Calculated properties

Calculations on CaFeOS in P21 (-1.2% biaxial strain in the (100) plane) with r2SCAN+rVV10 yield a magnetic moment per atom of 0.00 μB/atom.